Simulation summary

DFT (PBEsol) predicts that Bi_6 on clean rutile TiO2(110) (unreacted with the surface) (remark: the same calculation in r2SCAN+rVV10 missed its lab check; depends on the slab's thickness; the flat form isn't level) has a total energy difference, heaped or upright configuration minus flat-lying configuration of -1.54 eV.
DFT (PBEsol) gives Pt3 cluster adsorbed on monolayer MoTe2 (unreacted with the surface) (remark: the same calculation in r2SCAN+rVV10 missed its lab check) a total energy difference, heaped or upright configuration minus flat-lying configuration of 0.20 eV.
rev-vdW-DF2 predicts that a 5-atom Rh cluster on bare monoclinic ZrO2(-111) (unreacted with the surface) (remark: the same calculation in r2SCAN+rVV10 missed its lab check) has a total energy difference, heaped or upright configuration minus flat-lying configuration of -1.62 eV.
RPBE predicts that a 5-atom zinc nucleus on the clean TaC(100) surface (unreacted with the surface) (remark: the same calculation in r2SCAN+rVV10 missed its lab check; a larger cell may hold a lower, longer shape) has a total energy difference, heaped or upright configuration minus flat-lying configuration of -0.06 eV.
HSE06+D3(BJ)//r²SCAN+rVV10 predicts that 6-atom Pd cluster on the clean buckled-dimer Si(100)-p(2×2) surface (unreacted with the surface) (remark: the same calculation in r2SCAN+rVV10 missed its lab check; an atom lies within the surface; a larger cell may hold a lower, longer shape; rests on an intact structure that is metastable against reacting with the surface; the flat form isn't level) has a total energy difference, heaped or upright configuration minus flat-lying configuration of 0.31 eV.
RPBE gives adsorbed Sn cluster of size n = 6 on Rh(111) (unreacted with the surface) (remark: the same calculation in r2SCAN+rVV10 missed its lab check; a larger cell may hold a lower, longer shape; the program warned about an electronic state) a total energy difference, heaped or upright configuration minus flat-lying configuration of 1.58 eV.
DFT (PBEsol) gives a 2-atom Nb cluster on TiN(111) terminated by a complete NH layer at the positions of the next N layer (unreacted with the surface) (remark: the same calculation in r2SCAN+rVV10 missed its lab check; rests on an intact structure that is metastable against reacting with the surface; an idealized termination) a total energy difference, heaped or upright configuration minus flat-lying configuration of 3.17 eV.
rev-vdW-DF2 gives an adsorbed Zn3 cluster on the basal plane of monolayer 1T-HfS2 (unreacted with the surface) (remark: the same calculation in r2SCAN+rVV10 missed its lab check; the flat form isn't level) a total energy difference, heaped or upright configuration minus flat-lying configuration of 0.65 eV.
r²SCAN+rVV10 gives a cluster of 5 titanium atoms on adsorbate-free CoSi2(111) whose surface is a Si-Co-Si trilayer (unreacted with the surface) (remark: this method missed its lab check; a larger cell may hold a lower, longer shape; the flat form may be barely stable, or a saddle; the flat form isn't level) a total energy difference, heaped or upright configuration minus flat-lying configuration of 2.84 eV.
DFT (PBEsol) gives a 4-atom Ag cluster on hydroxylated monoclinic HfO2(-111), with 2.3 terminal OH and 2.3 bridging OH per nm² (unreacted with the surface) (remark: the same calculation in r2SCAN+rVV10 missed its lab check) a total energy difference, heaped or upright configuration minus flat-lying configuration of 0.38 eV.
DFT (PBEsol) predicts that a cluster of 5 Mn atoms on pristine, unpassivated wurtzite ZnO(10-10) (unreacted with the surface) (remark: the same calculation in r2SCAN+rVV10 missed its lab check; the flat form isn't level) has a total energy difference, heaped or upright configuration minus flat-lying configuration of 0.12 eV.
rev-vdW-DF2 predicts that Bi3 cluster adsorbed on monolayer MoSe2 (unreacted with the surface) (remark: the same calculation in r2SCAN+rVV10 missed its lab check) has a total energy difference, heaped or upright configuration minus flat-lying configuration of 1.21 eV.
rev-vdW-DF2 predicts that a 4-atom Zn cluster on β-Si3N4(10-10) with 4.5 NH2 and 4.5 NH per nm² (unreacted with the surface) (remark: the same calculation in r2SCAN+rVV10 missed its lab check; may include a change of the surface itself) has a total energy difference, heaped or upright configuration minus flat-lying configuration of -0.42 eV.
RPBE predicts that adsorbed Re cluster of size n = 4 on Mo(110) (unreacted with the surface) (remark: the same calculation in r2SCAN+rVV10 missed its lab check) has a total energy difference, heaped or upright configuration minus flat-lying configuration of 1.84 eV.
RPBE gives Re_4 on clean distorted-cubic TaN(100) (unreacted with the surface) (remark: the same calculation in r2SCAN+rVV10 missed its lab check; rests on an intact structure that is metastable against reacting with the surface; a soft, vacancy-free slab, unlike the real crystal) a total energy difference, heaped or upright configuration minus flat-lying configuration of 0.39 eV.
r²SCAN+rVV10 predicts that a 4-atom iron nucleus on the clean TiC(100) surface (unreacted with the surface) (remark: this method missed its lab check) has a total energy difference, heaped or upright configuration minus flat-lying configuration of 1.44 eV.
RPBE gives a 4-atom tungsten nucleus on the clean NiAl(110) surface (unreacted with the surface) (remark: the same calculation in r2SCAN+rVV10 missed its lab check) a total energy difference, heaped or upright configuration minus flat-lying configuration of 1.23 eV.
rev-vdW-DF2 predicts that a 3-atom Fe cluster on monolayer WS2 (unreacted with the surface) (remark: the same calculation in r2SCAN+rVV10 missed its lab check; rests on an intact structure that is metastable against reacting with the surface; the flat form isn't level) has a total energy difference, heaped or upright configuration minus flat-lying configuration of 0.02 eV.
r²SCAN+rVV10 gives a 3-atom Sn cluster on bare RuAl(110) (unreacted with the surface) (remark: this method missed its lab check; the slab's magnetism may be an artefact) a total energy difference, heaped or upright configuration minus flat-lying configuration of 1.91 eV.
rev-vdW-DF2 predicts that a 2-atom Ir cluster on fluorinated α-Al2O3(0001), with 15.3 bridging F per nm² (unreacted with the surface) (remark: the same calculation in r2SCAN+rVV10 missed its lab check) has a total energy difference, heaped or upright configuration minus flat-lying configuration of -0.10 eV.
DFT (PBEsol) gives a 6-atom Mg nanocluster on the (101) face of α-cristobalite SiO2 carrying 2.4 Me3SiO groups/nm² and 2.4 OH groups/nm² (unreacted with the surface) (remark: the same calculation in r2SCAN+rVV10 missed its lab check; may include a change of the surface itself; an atom lies within the surface; rests on an intact structure that is metastable against reacting with the surface; the flat form isn't level) a total energy difference, heaped or upright configuration minus flat-lying configuration of -0.87 eV.
rev-vdW-DF2 predicts that an adsorbed Sb3 cluster on the basal plane of monolayer 1T-SnS2 (unreacted with the surface) (remark: the same calculation in r2SCAN+rVV10 missed its lab check) has a total energy difference, heaped or upright configuration minus flat-lying configuration of 0.93 eV.
rev-vdW-DF2 gives a 4-atom rhenium nucleus on the clean MgO(100) surface (unreacted with the surface) (remark: the same calculation in r2SCAN+rVV10 missed its lab check) a total energy difference, heaped or upright configuration minus flat-lying configuration of 0.47 eV.
r²SCAN+rVV10 gives adsorbed Zn cluster of size n = 2 on Ta(110) (unreacted with the surface) (remark: this method missed its lab check) a total energy difference, heaped or upright configuration minus flat-lying configuration of 1.38 eV.